With GGA-PBEsol, we obtain for ordered In0.5Ga2.5BSb4 in R3m (uniaxial [11-20] strain of -3%) a V/N of 26.1 Å³/atom.
Calculations on InSbS3 in Cmc21 with HSE06+D3(BJ) yield a V/N of 22.5 Å³/atom.
With r²SCAN, we obtain for ordered Ge0.5Si0.5O2 in I41md (uniaxial [110] strain of +2%) a V/N of 8.6 Å³/atom.
Calculations on SnGe4Pb in Imm2 (at 3 GPa) with GGA-PBEsol yield a V/N of 26.2 Å³/atom.
With r²SCAN+SOC, we obtain for Rb2GeF4Br2 in I4/mmm a V/N of 25.0 Å³/atom.
Calculations on Cs2WO2S2 in C2/c (biaxial ε_∥ = -1.5%, (001) plane) with GGA-PBEsol yield a V/N of 27.9 Å³/atom.
Calculations on AlAsSiSe in P3m1 (uniaxial [11-20] strain of +1%) with optB88-vdW yield a V/N of 24.6 Å³/atom.
Calculations on YSc3 in P63/mmc with HISS yield a V/N of 27.8 Å³/atom.
Calculations on O in Cmcm with r²SCAN+D3(BJ) (remark: doubtful) yield a V/N of 11.6 Å³/atom.
Calculations on Ti3ZrRu4 in Pmmm with r²SCAN yield a V/N of 15.2 Å³/atom.
Calculations on ZrPt2Ag in I4/mmm with PET-OMat-S (machine-learned potential) yield a V/N of 17.1 Å³/atom.
With BEEF-vdW, we obtain for Sn2BiSbSe5 in R3m a V/N of 31.0 Å³/atom.